First-principles data

When Hg2PoS (I-42d, no. 122) is calculated with r2SCAN+rVV10, the crystallographic density D_x is 8.54 g/cm3, the formation energy with respect to competing phases is 55 meV/atom, the cohesive energy is 1.84 eV per atom and the total density of states (TDOS) at E_F is 0.01 per eV per atom.

When YPtTiTe5 (P-1) is calculated with r2SCAN+rVV10, the formation energy per atom is -0.86 eV per atom.

When BiRuO5 (C2/c, no. 15) is calculated with r2SCAN+rVV10, the calculated smallest direct gap is 0.32 eV.

When CoRu3 (P-3m1, no. 164) (double counting: fixed, bands: pbesol, kelvin: 600) is calculated with PBEsol+DMFT at 600 K with a fixed double counting, the DMFT magnetic-ion character of the band-edge states (lesser of the two edge values, 0 if there is no gap or a broad band defines it) is 0.00 %.

We ran PBEsol on Zr6Co2C5N (Pmmm) and found that its crystallographic density D_x is 6.95 g/cm3, its formation energy with respect to competing phases is 65 meV/atom and its total density of states (TDOS) at E_F is 0.35 per eV per atom.

We ran r²SCAN on ZrRuO4 (Cmmm, no. 65) and found that its calculated smallest direct gap is 0.58 eV.

When InMoO6 (P2_1/m, no. 11) is calculated with r2SCAN+rVV10 (remark: the magnetic order is undecided), the magnetization M is 0.00 Bohr magnetons per atom.

When SrNi5Si3 (Cmcm, no. 63) is calculated with r²SCAN, the crystallographic density D_x is 6.12 g/cm3, the formation energy with respect to competing phases is -44 meV/atom, the cohesive energy is 4.93 eV per atom and the total density of states (TDOS) at E_F is 0.44 per eV per atom.

When ordered In0.5Ga2.5N2 (P3m1, no. 156) is calculated with r²SCAN, the crystallographic density D_x is 6.40 g/cm3, the formation energy with respect to competing phases is 27 meV/atom, the cohesive energy is 4.07 eV per atom and the total density of states (TDOS) at E_F is 0.08 per eV per atom.

When TiTcO4 (I4_1md, no. 109) is calculated with r²SCAN, the maximum on-site magnetic moment is 1.58 μB, the μ_0M is 0.00 T and the magnetic energy difference ΔE = E_other − E_FM (lowest-energy other order) is -99 meV per magnetic atom.

We ran r2SCAN+rVV10 on FeSc2RuTe6 (Pc, no. 7) and found that its maximum on-site magnetic moment is 3.16 μB, its μ_0M is 0.00 T, its absolute value of the spin polarization at E_F is 0.00 % and its magnetic energy difference ΔE = E_other − E_FM (lowest-energy other order) is -6 meV per magnetic atom.

When Ni2O(SO4)2·9H2O (P1, no. 1) is calculated with r2SCAN+rVV10, the formation energy per atom is -1.13 eV per atom.

When YAg2ScO4 (P-31m) is calculated with r²SCAN, the formation energy per atom is -2.47 eV per atom.

We ran r2SCAN+rVV10 on (ClO2F)(ClO3F) (P2_12_12_1, no. 19) and found that its formation energy with respect to competing phases is 46 meV/atom.

We ran HSE06 on brezinaite (Cr3S4) (C2/m, no. 12) and found that its calculated VBM–CBM gap is 0.15 eV.

When YNi4PSe4 (R3, no. 146) is calculated with r2SCAN+rVV10 (remark: the magnetic order is undecided), the maximum on-site magnetic moment is 0.89 μB, the μ_0M is 0.05 T and the absolute value of the spin polarization at E_F is 41 %.

We ran r²SCAN on Mn2TcSi (I4/mmm, no. 139) and found that its bulk modulus B is 166 GPa.

When ScAlP (Immm, no. 71) is calculated with r2SCAN+rVV10, the crystallographic density D_x is 3.18 g/cm3, the formation energy with respect to competing phases is 45 meV/atom, the cohesive energy is 4.93 eV per atom and the total density of states (TDOS) at E_F is 0.20 per eV per atom.

When FeCoRhSbAs4 (Cc) is calculated with r2SCAN+rVV10, the crystallographic density D_x is 7.91 g/cm3, the formation energy with respect to competing phases is 72 meV/atom, the cohesive energy is 4.14 eV per atom and the total density of states (TDOS) at E_F is 0.19 per eV per atom.

We ran HSE06 on Si3O4N2H2 (C2/c, no. 15) and found that its calculated VBM–CBM gap is 6.62 eV.

We ran r²SCAN on NbCrCo2 (Cmcm, no. 63) and found that its maximum on-site magnetic moment is 2.63 μB, its μ_0M is 1.13 T, its absolute value of the spin polarization at E_F is 75 % and its magnetic energy difference ΔE = E_other − E_FM (lowest-energy other order) is 33 meV per magnetic atom.

When Dy3SbO3 (C2/m) is calculated with r2SCANh (remark: 4f levels left out), the calculated VBM–CBM gap is 1.11 eV.

When CaSn4 (R-3m, no. 166) is calculated with r²SCAN, the crystallographic density D_x is 5.25 g/cm3, the cohesive energy is 3.28 eV per atom and the total density of states (TDOS) at E_F is 0.115 per eV per atom.

When CaLa2IrO6 (P2_1/m, no. 11) is calculated with r²SCAN (remark: without spin-orbit coupling), the calculated VBM–CBM gap is 0.00 eV.